Calculated properties

MACE-MPA-0 (machine-learned potential) predicts that cubic perovskite KNbO3 (uniaxially strained by -0.5% along [001]) has an energy relative to the unstrained cell of 0.332 meV/atom and a uniaxial stress, positive in tension of -1.600 GPa.

r²SCAN predicts that Pb7S3Se3Te (space group R3m) (-2% biaxial strain in the (0001) plane) has an energy relative to the unstrained cell of 5.855 meV/atom and a mean in-plane stress, positive in tension of -1.612 GPa.

mBEEF gives BeCdZnSe3 (space group Imm2) (-2.4% uniaxial strain along [010]) an energy relative to the unstrained cell of 4.278 meV/atom and a uniaxial stress, positive in tension of -2.496 GPa.

SG4 predicts that Pb5SnSe6 (space group P-3m1) (uniaxially strained by +3% along [0001]) has an energy relative to the unstrained cell of 3.582 meV/atom and a uniaxial stress, positive in tension of 1.423 GPa.

SevenNet-0 (machine-learned potential) predicts that Ti3VO8 (space group Immm) ((100) in-plane biaxial strain of +1.5%) has an energy relative to the unstrained cell of 2.626 meV/atom and a mean in-plane stress, positive in tension of 2.913 GPa.

GGA-PBEsol gives delafossite YCuO2 (space group R-3m) ((10-10) in-plane biaxial strain of +2.4%) an energy relative to the unstrained cell of 12.90 meV/atom and a mean in-plane stress, positive in tension of 5.900 GPa.

GGA-PBEsol predicts that AlPO4 (space group P6422) ((0001) in-plane biaxial strain of +2%) has an energy relative to the unstrained cell of 3.696 meV/atom and a mean in-plane stress, positive in tension of 2.208 GPa.

SevenNet-0 (machine-learned potential) gives AlB2 (space group P6/mmm) (uniaxially strained by +3% along [11-20]) an energy relative to the unstrained cell of 7.454 meV/atom and a uniaxial stress, positive in tension of 9.482 GPa.